First-principles data

[DFT (PBE)] Sc3Si2 in P4/mbm, no. 127: ΔE_f = -0.7 eV atom⁻¹
[r2SCAN+rVV10] Sc2CCl2 in R3m: barrier height for layer gliding = 0.92 meV/Å²